First-principles data

Within DFT-PBEsol, GaSb (gallium(III) antimonide) (under uniaxial strain of +1.6% in the [001] direction, other dimensions fixed) is found to have a softest optical mode frequency at q = 0 (negative if unstable) of 216.1 cm⁻¹.
Ti [P6/mmm] (+1.6% biaxial strain in the (11-20) plane, other dimensions held) was studied in MACE-MPA-0 (machine-learned potential), where its softest optical mode frequency at q = 0 (negative if unstable) equals 83.95 cm⁻¹.
Within GFN1-xTB (tight binding), a free-standing 2D crystal of WSSe (under an in-plane biaxial strain of +1%) is found to have a softest optical mode frequency at q = 0 (negative if unstable) of 210.4 cm⁻¹.
Within SevenNet-l3i5 (machine-learned potential), ScTaO4 (scandium orthotantalate) [#36] is found to have a softest optical mode frequency at q = 0 (negative if unstable) of 28.45 cm⁻¹.
CdSiN2 [#160] (at a pressure of 4 GPa) was studied in MACE-MPA-0 (machine-learned potential), where its softest optical mode frequency at q = 0 (negative if unstable) equals 112.6 cm⁻¹.
SiSeH2 [P4/mmm] was studied in PET-OMAD-S (machine-learned potential), where its softest optical mode frequency at q = 0 (negative if unstable) equals 44.94 cm⁻¹.
Within rev-vdW-DF2, ordered PtS0.5SeTe0.5 [#156] is found to have a softest optical mode frequency at q = 0 (negative if unstable) of -79.03 cm⁻¹.
ordered Sc0.5Al0.5N [#12] was studied in DFT-PBEsol, where its softest optical mode frequency at q = 0 (negative if unstable) equals 193.8 cm⁻¹.
MnAl3 [#221] was studied in DFT-PBEsol, where its softest optical mode frequency at q = 0 (negative if unstable) equals 203.8 cm⁻¹.
Within SevenNet-l3i5 (machine-learned potential), ordered Al0.75In0.25P [#215] is found to have a softest optical mode frequency at q = 0 (negative if unstable) of 100.8 cm⁻¹.
Within rigid-ion Morse (force field), ordered Mg0.5Zn0.5O [#160] (-2.25% (10-10) biaxial strain, out-of-plane dimension fixed) is found to have a softest optical mode frequency at q = 0 (negative if unstable) of 103.0 cm⁻¹.
ordered In0.5Ga0.5Sb [#156] (-3% uniaxial strain parallel to [11-20]) was studied in PET-OMAD-S (machine-learned potential), where its softest optical mode frequency at q = 0 (negative if unstable) equals 31.19 cm⁻¹.
Within PET-OMAD-S+D3(BJ) (machine-learned potential), beta-Sn3N4 [P63/m] is found to have a softest optical mode frequency at q = 0 (negative if unstable) of -271.2 cm⁻¹.
Within MACE-MPA-0 (machine-learned potential), AlZnPdSc [#216] is found to have a softest optical mode frequency at q = 0 (negative if unstable) of 93.44 cm⁻¹.
open-framework elemental silicon (Si24) [#63] was studied in DFT-PBE, where its softest optical mode frequency at q = 0 (negative if unstable) equals 57.62 cm⁻¹.
Within DFT (LDA), NaHS (sodium bisulfide) [#11] (shear strain of +3.6% between the [001] and [010] directions) is found to have a softest optical mode frequency at q = 0 (negative if unstable) of 79.61 cm⁻¹.
Within PET-OMAD-S (machine-learned potential), PbAu2 [#227] is found to have a softest optical mode frequency at q = 0 (negative if unstable) of -33.64 cm⁻¹.
In7Sb5As2 [#160] was studied in PET-OMAD-S (machine-learned potential), where its softest optical mode frequency at q = 0 (negative if unstable) equals 20.52 cm⁻¹.
A free-standing 2D crystal of ordered W0.5Mo0.5S2 (uniaxial ε = +1.6% along the shortest lattice translation) was studied in Stillinger-Weber (force field), where its softest optical mode frequency at q = 0 (negative if unstable) equals 141.8 cm⁻¹.
Within DFT-PBEsol, hcp Ir [P63/mmc] is found to have a softest optical mode frequency at q = 0 (negative if unstable) of 125.7 cm⁻¹.
Within DFT-PBEsol, ordered Sn0.75Ge0.25O2 [#65] is found to have a softest optical mode frequency at q = 0 (negative if unstable) of 108.8 cm⁻¹.
In4YN5 [#71] was studied in PET-OMAD-S (machine-learned potential), where its softest optical mode frequency at q = 0 (negative if unstable) equals 99.02 cm⁻¹.
Within GFN1-xTB (tight binding), SnSi2Ge3 [#44] (-3% uniaxial strain parallel to [010]) is found to have a softest optical mode frequency at q = 0 (negative if unstable) of 48.85 cm⁻¹.
Pt2GePb [#31] was studied in PET-OMat-S (machine-learned potential), where its softest optical mode frequency at q = 0 (negative if unstable) equals 45.62 cm⁻¹.